Simulation summary

crystal  space group  case  functional  remark  result
CoNi3B4  Cm  -  DFT (r2SCAN)  -  density of states within about 0.4 eV of the Fermi energy 0.365 states/eV per atom; enthalpy of mixing ΔH_mix from the Cmcm end members NiB and CoB -1.583 meV per atom
Ru2Al3  I4/mmm, No. 139  Al-site Ti (next to 6 Al and 8 Ru), 1/15 substitution  DFT (r2SCAN)  -  density of states within about 0.4 eV of the Fermi energy 0.289 states/eV per atom
In2Al2N3P  Pm  neutral Al vacancy (next to 3 N and 1 P), 32-atom cell  r2SCAN+SOC  -  density of states within about 0.4 eV of the Fermi energy 0.241 states/eV per atom
AgCu3Al3  R3m, No. 160  Al-site Sn (next to 3 Ag and 9 Al), x_Sn = 8.33%  DFT (LDA)  -  density of states within about 0.4 eV of the Fermi energy 0.299 states/eV per atom
CaZnAl  C2/m, No. 12  Zn-site Au, 1/12 substitution  DFT (r2SCAN)  -  density of states within about 0.4 eV of the Fermi energy 0.428 states/eV per atom
Sc2NbSi2  P4/mbm, No. 127  Nb-site W, 1/6 substitution  r2SCAN+SOC  -  density of states within about 0.4 eV of the Fermi energy 0.722 states/eV per atom
TiNb2Mo6  P-31m  -  DFT (PBEsol)  -  density of states within about 0.4 eV of the Fermi energy 0.705 states/eV per atom
ZrSi2  C2/c, No. 15  -  hybrid DFT (HSE06)  -  density of states within about 0.4 eV of the Fermi energy 0.221 states/eV per atom
RuPdZnGa  F-43m, No. 216  -  hybrid DFT (HSE06)  -  density of states within about 0.4 eV of the Fermi energy 0.270 states/eV per atom
anti-CdI2-type Ti2O  -  O-site H, 1/9 substitution  hybrid DFT (HSE06)  -  density of states within about 0.4 eV of the Fermi energy 0.326 states/eV per atom
Ag2In  Pnma, No. 62  neutral In antisite on the Ag site (site 1 of 2), calculated in a cell of 24 atoms  HSE12s  -  density of states within about 0.4 eV of the Fermi energy 0.267 states/eV per atom
CdO  Fm-3m  Ni substituting for Cd, 1 in 16  HISS  -  density of states within about 0.4 eV of the Fermi energy 0.000 states/eV per atom; total spin moment ms of the cell 2 μ_B; largest atomic spin magnetic moment 1.788 μ_B
HfSeTe  C2/m  -  SCAN+rVV10  doubtful: the average over energy may be far from the value at the Fermi level itself, and can even change the other way  density of states within about 0.4 eV of the Fermi energy 0.120 states/eV per atom
HfPd6Ag  P4/mmm, No. 123  Ag-site Mg, 1/4 substitution  DFT (r2SCAN)  -  density of states within about 0.4 eV of the Fermi energy 0.713 states/eV per atom
TaWMo2Se8  Cm  neutral Mo-on-Se antisite (site 8 of 8), 24-atom cell  HISS  -  density of states within about 0.4 eV of the Fermi energy 0.021 states/eV per atom
Sc5CO5  C2/m, No. 12  -  DFT (LDA)  -  density of states within about 0.4 eV of the Fermi energy 0.183 states/eV per atom
ScRhNi4  F-43m, No. 216  neutral Sc monovacancy, calculated in a cell of 24 atoms  DFT (LDA)  -  density of states within about 0.4 eV of the Fermi energy 1.787 states/eV per atom; spin polarization near the Fermi level -18.05 %; total spin moment ms of the cell 5.803 μ_B; largest atomic spin magnetic moment 0.344 μ_B
BaMgPb  P4/nmm  -  DFT (r2SCAN)  -  density of states within about 0.4 eV of the Fermi energy 0.173 states/eV per atom; VRH shear modulus G 20.96 GPa; Hill-averaged Young's modulus 51.21 GPa; elastic stiffness constant C11 64.95 GPa; elastic stiffness constant C12 11.64 GPa; elastic stiffness constant C13 19.29 GPa
Ti7Sn4  C2/m, No. 12  Sn-site Ga (10-fold site), 1/12 substitution  DFT (PBEsol)  -  density of states within about 0.4 eV of the Fermi energy 1.014 states/eV per atom
BaMoF6  R-3, No. 148  Mo-site vanadium, 1/4 substitution  DFT (r2SCAN)  -  density of states within about 0.4 eV of the Fermi energy 0.278 states/eV per atom; spin polarization near the Fermi level 99.79 %; total spin moment ms of the cell 7 μ_B; largest atomic spin magnetic moment 1.252 μ_B
Sn6Te3Se2  C2/m, No. 12  -  DFT (PBEsol)  -  density of states within about 0.4 eV of the Fermi energy 0.369 states/eV per atom
Mg5GaSn  P4/mmm  neutral Ga-on-Sn antisite, 28-atom cell  r2SCAN+rVV10  -  density of states within about 0.4 eV of the Fermi energy 0.268 states/eV per atom
CaIr2Sn2  P4/nmm  -  hybrid DFT (HSE06)  -  density of states within about 0.4 eV of the Fermi energy 0.376 states/eV per atom
Co5Pt3Ge4  Pm, No. 6  -  DFT (r2SCAN)  -  density of states within about 0.4 eV of the Fermi energy 0.486 states/eV per atom; spin polarization near the Fermi level -24.84 %; largest atomic spin magnetic moment 1.608 μ_B